First-principles data

trigonal N6 Nb2 Ta1 Zr3 (P3m1), Sb(Nb) center (site 2 of 2), 1 in 8 | mTASK | DOS within ~0.4 eV of EF 0.304 states/eV per atom
monoclinic Br1 Cl1 Th1 (P2₁/m), two-dimensional structure, 2 layers | DFT-LDA | DOS within ~0.2 eV of EF 0.488 states/eV per atom
tungstenite (tungsten disulfide) (P6₃/mmc), Te(W) center, 1 in 8 | r2SCAN+D3(BJ) | calculated largest eigenvalue gap in the neighborhood of the Fermi level 0.265 eV | calculated energy gap between occupied and unoccupied states 0.114 eV [observed: undoped WS2 (2H, P63/mmc): band gap 1.3 eV (bulk)]
Ta2RuSi2 (C2/m), Ag substituting for Ru, 1 in 6 | r2SCAN meta-GGA | calculated energy gap between occupied and unoccupied states 0.000 eV
monoclinic As1 In4 N1 Sb2 (Pm) | DFT (PBEsol) | longitudinal wave speed cL in a polycrystal 3.699 km/s | transverse acoustic velocity vT in polycrystalline form 1.838 km/s | Debye temperature from elastic wave velocities 204.2 K
Sn3GeO8 (Cm), neutral O interstitial, 36-atom cell | PBEsol+D3(BJ) | calculated largest eigenvalue gap in the neighborhood of the Fermi level 1.867 eV | calculated energy gap between occupied and unoccupied states 1.867 eV
cubic B1 Ca2 Rh6 (Fm3̄m), neutral V(Rh) center, 36-atom cell, from the pure elements | DFT-LDA (remark: doubtful: it includes the strain energy of another functional's geometry) | energy of formation 1.43 eV
Hf3TiAs4 (P3m1) | r2SCAN meta-GGA | a-axis length 3.760 angstrom | c 12.52 angstrom